Calculated properties

Within DFT-r2SCAN, Zr₅In₂C₃ in R-3m is found to have a stiffness coefficient c11 of 294 GPa, a stiffness coefficient c12 of 71.8 GPa, a stiffness coefficient c13 of 66.5 GPa, a stiffness coefficient c33 of 250 GPa, a stiffness coefficient c44 of 85.4 GPa and a stiffness coefficient c14 of 0.6 GPa.